Simulation summary

When Mg$_{2}$MnGa$_{3}$ (space group Cmcm) is calculated with r2SCAN, the principal component of the electric field gradient at the magnesium site is -0.40 ×10²¹ V/m², the EFG asymmetry parameter η at the Mg site is 0.45, the Mg quadrupolar coupling constant C$_{Q}$ (absolute value) is 1.91 MHz, the position of the highest-frequency peak in the magnesium NQR spectrum is 0.553 MHz, the principal component of the electric field gradient at the manganese site is -1.96 ×10²¹ V/m² and the EFG asymmetry parameter η at the Mn site is 0.74. When CaMg6NiO8 (space group P4/mmm) is calculated with r2SCAN+U, the principal component of the electric field gradient at the calcium site is 4.25 ×10²¹ V/m², the EFG asymmetry parameter η at the Ca site is 0.00, the Ca quadrupolar coupling constant C$_{Q}$ (absolute value) is 4.19 MHz, the position of the highest-frequency peak in the calcium NQR spectrum is 0.898 MHz, the principal component of the electric field gradient at the nickel site is -6.89 ×10²¹ V/m² and the EFG asymmetry parameter η at the Ni site is 0.00. We ran r2SCAN on ZrTa$_{2}$NbB$_{4}$ (space group Pmm2) and found that its principal component of the electric field gradient at the zirconium site is -2.30 ×10²¹ V/m², its EFG asymmetry parameter η at the Zr site is 0.45, its Zr quadrupolar coupling constant C$_{Q}$ (absolute value) is 9.77 MHz, its position of the highest-frequency peak in the zirconium NQR spectrum is 2.83 MHz, its principal component of the electric field gradient at the niobium site is 3.88 ×10²¹ V/m² and its EFG asymmetry parameter η at the Nb site is 0.17. When AgSb$_{4}$Te$_{7}$ (space group P-3m1) is calculated with r2SCAN+rVV10, the principal component of the electric field gradient at the silver site is 0.37 ×10²¹ V/m² and the EFG asymmetry parameter η at the Ag site is 0.00.